When InIBr2 (Cm) is calculated with rVV10, the shear modulus (Hill average) is 7.74 GPa, the Young's modulus (Hill average) is 19.76 GPa, the highest zone-centre vibration of the computed cell is 177.2 cm⁻¹ and the Poisson's ratio (Hill average) is 0.276.

We ran DFT-PBEsol on NaSrAlF6 (P312) and found that its shear modulus (Hill average) is 28.08 GPa, its Young's modulus (Hill average) is 72.96 GPa, its elastic constant C11 is 100.7 GPa, its elastic constant C12 is 48.81 GPa, its elastic constant C13 is 43.85 GPa and its elastic constant C33 is 76.85 GPa.

We ran PET-MAD-S 1.6 (machine-learned potential) on Ga2AlPSb2 (I-4m2) and found that its shear modulus (Hill average) is 33.73 GPa, its Young's modulus (Hill average) is 84.42 GPa, its elastic constant C11 is 105.5 GPa, its elastic constant C12 is 21.49 GPa, its elastic constant C13 is 41.35 GPa and its elastic constant C33 is 90.05 GPa.

When Zn2Hg3STe4 (Cm) is calculated with DFT-PBEsol, the shear modulus (Hill average) is 17.69 GPa, the Young's modulus (Hill average) is 47.18 GPa, the highest zone-centre vibration of the computed cell is 290.0 cm⁻¹, the Poisson's ratio (Hill average) is 0.333, the longitudinal speed of sound in a polycrystal is 3.151 km/s and the transverse speed of sound in a polycrystal is 1.575 km/s.